Simulation summary

According to HSE06 hybrid DFT, MnIn6Cl8 (space group R-3) has a sizes of the largest moments within atomic spheres (Mn) of 4.47 μB. At the HSE06 hybrid DFT level, O₄WZr (space group I4₁/amd, No. 141) shows a sizes of the largest moments within atomic spheres (W) of 1.11 μB. At the HSE06 hybrid DFT level, Co₂CuF₈Sr (space group Cmmm, No. 65) shows a sizes of the largest moments within atomic spheres (Co) of 2.65 μB and a sizes of the largest moments within atomic spheres (Cu) of 0.83 μB. At the HSE06 hybrid DFT level, Br₆CeTl₃ (space group P2₁/c, No. 14) shows a sizes of the largest moments within atomic spheres (Ce) of 0.99 μB. At the HSE06 hybrid DFT level, GdO₈P₂V (space group C2, No. 5) shows a sizes of the largest moments within atomic spheres (Gd) of 6.89 μB and a sizes of the largest moments within atomic spheres (V) of 1.51 μB. At the HSE06 hybrid DFT level, BFeNa₃O₇Si (space group P2₁/m, No. 11) shows a sizes of the largest moments within atomic spheres (Fe) of 3.59 μB and a sizes of the largest moments within atomic spheres (O) of 0.12 μB. According to HSE06 hybrid DFT, AcCoO₄Sr (space group Ama2, No. 40) has a sizes of the largest moments within atomic spheres (Co) of 2.01 μB. At the HSE06 hybrid DFT level, C₄Cd₃O₁₂Tl (space group R32, No. 155) shows a sizes of the largest moments within atomic spheres (Tl) of 0.26 μB. At the HSE06 hybrid DFT level, Nb₂Se₃ (space group P3m1, No. 156) shows a sizes of the largest moments within atomic spheres (Nb) of 0.20 μB. At the HSE06 hybrid DFT level, Cl₅O₂Pa₂ (space group Cmmm, No. 65) shows a sizes of the largest moments within atomic spheres (Pa) of 0.72 μB. At the HSE06 hybrid DFT level, F₆Ge₂Mn (space group C2/c, No. 15) shows a sizes of the largest moments within atomic spheres (Mn) of 4.29 μB. At the HSE06 hybrid DFT level, LaMn₅O₁₅Sr₄ (space group C2/m, No. 12) shows a sizes of the largest moments within atomic spheres (Mn) of 2.91 μB.